Simulation summary

When the reaction Zr(NMe2)4 → C8H23N4Zr* + H* (by C-H scission; Zr(NMe2)4 = tetrakis(dimethylamido)zirconium) at a full inhibitor layer of butanethiol (bound by BuSH → C4H9* + S* + ½ H2; 2.7 per nm²), less one molecule per cell, on bare W(110) surface (surface cell area 1.48 nm², p = 10 Pa) is calculated with transition-state theory on optB88-vdW//r2SCAN+rVV10 (remark: not checked against measurements; from a constrained structure, not a true saddle; other bonds change too; the top may be a constrained point on the way into the layer; with estimated vibrations), the log10 of the reverse rate constant in s⁻¹ (250 °C) is 5.3 and the log10 of the reaction probability per collision (250 °C) is -1.0.